DFT results

r2SCAN meta-GGA predicts that PdPtCuSn (F-43m) has a formation energy of -0.37 eV per atom.